Calculated properties

- GaZnAg3Mg (P21/m, No. 11), (100) face, 7.4 Å slab: DFT (r2SCAN) (remark: doubtful) average DOS within approximately ±0.2 eV of the Fermi level 0.380 states/eV per atom
- SnGa3Cu4Sr2 (P-4m2, No. 115), Cu-site Pd (site 3 of 3), 12.5% Pd substitution: DFT (r2SCAN) a-axis length 4.343 Å, cell length c 10.43 Å, average nearest-neighbor distance at the 5-coordinate dopant site 2.646 Å, relative variation of the volume per atom 0.598 %
- IrCr (Pmma, No. 51): DFT-PBEsol calculated bandgap 0.00 eV
- wurtzite-stannite CdCu2SiS4, Cd-site Pd, sublattice concentration 1/4: r2SCAN+D3(BJ)-ATM (remark: doubtful: it includes the strain energy of another functional's geometry) substitutional energy 1.75 eV
- PtAu5 (Cmmm), (010) surface, 6.0 Å film: hybrid DFT (HSE06) (remark: doubtful: it includes the strain energy of another functional's geometry) specific surface energy 1.04 J m⁻²
- Ga3InTe3S (P3m1, No. 156), neutral In-on-S antisite, 32-atom supercell, elemental reference states: rVV10 energy of formation 2.54 eV
- Sn4AlAg3Sr2 (P-4m2, No. 115), neutral Sn vacancy (site 3 of 3), calculated in a cell of 30 atoms: DFT (r2SCAN) average DOS within approximately ±0.4 eV of the Fermi level 0.261 states/eV per atom
- TaZr3Se8, Se-site P (site 4 of 4) in a sheet, 4.17% P substitution: hybrid DFT (HSE06) (remark: doubtful: this method may have relaxed the cell to another structure than the given one) average DOS within approximately ±0.4 eV of the Fermi level 0.065 states/eV per atom
- Co3V (Pm-3m, No. 221): HSEsol average DOS within approximately ±0.4 eV of the Fermi level 0.342 states/eV per atom
- LaNa2SbTe4 (P2/m, No. 10), Te-site Bi (next to 1 La, 3 Na and 2 Sb), sublattice concentration 1/16: DFT (r2SCAN) a-axis length 7.860 Å, lattice parameter b 4.550 Å, cell length c 7.978 Å, average nearest-neighbor distance at the 6-coordinate dopant site 3.323 Å, relative variation of the volume per atom 0.886 %
- B1 cadmium sulphide, Cd-site Cr, sublattice concentration 1/27: PBEsol+DMFT maximum PM-phase persistent d-shell moment 3.722 Bohr magnetons, largest unscreened (instantaneous) d-shell local moment 3.852 Bohr magnetons
- Ga2Al3As4Sb (Imm2), neutral As-on-Al antisite (site 1 of 3), 30-atom cell, from the pure elements: DFT-PBEsol energy of formation 2.18 eV
- Nb5Zr2C3 (R-3m, No. 166), neutral Nb vacancy (site 2 of 3), 40-atom supercell, elemental reference states: SG4 (remark: doubtful: it includes the strain energy of another functional's geometry) energy of formation 3.65 eV
- Zn2WTi5 (I4/mmm, No. 139), (100) face, 11.3 Å slab: r2SCAN+SOC workfunction 4.35 eV
- CrScO4 (I41/amd, No. 141), Cr-site Mn, sublattice concentration 1/6: r2SCAN+rVV10 average DOS within approximately ±0.4 eV of the Fermi level 0.272 states/eV per atom, spin polarization P close to the Fermi level 99.45 %, cell spin magnetic moment 7 Bohr magnetons, maximum local spin moment 1.573 Bohr magnetons
- VZr2N2 (C2/m, No. 12), (110) face, 4.1 Å slab: DFT (LDA) (remark: doubtful: it includes the strain energy of another functional's geometry) specific surface energy 3.00 J m⁻²
- AgPt5 (P4/mmm, No. 123), neutral Ag vacancy, 24-site supercell, μ_Pt at the Pt-rich limit: hybrid DFT (HSE06) (remark: doubtful: it includes the strain energy of another functional's geometry) energy of formation 1.49 eV
- La2Ir3CoSi4 (P-4m2), neutral Si-on-Ir antisite (site 1 of 3), 30-atom cell, from the pure elements: DFT (r2SCAN) energy of formation 2.04 eV
- Al2Ni2Ru3Ti3 (Amm2, No. 38), (010) face, 8.3 Å slab: HSEsol (remark: doubtful: it includes the strain energy of another functional's geometry) specific surface energy 2.56 J m⁻²
- TiNb3CN3 (R3m), (11-20) surface, 6.2 Å film: hybrid DFT (HSE06) workfunction 3.45 eV
- Al4VO7 (Cmcm, No. 63): mTASK maximum local spin moment 2.819 Bohr magnetons
- Zr2HfS3Te3 (P1, No. 1), atomically thin sheet, N = 2 layers: rVV10 cleavage energy 0.40 J m⁻²
- NiCoW2 (C2/m, No. 12), (010) face, 5.5 Å slab: MACE-MPA-0 (machine-learned potential) specific surface energy 2.54 J m⁻²
- 1T-TiSe2 (P-3m1), Mo substituting for Ti, 1 in 9: vdW-DF-C09 average DOS within approximately ±0.4 eV of the Fermi level 0.442 states/eV per atom, cell spin magnetic moment 0.001 Bohr magnetons, maximum local spin moment 0.001 Bohr magnetons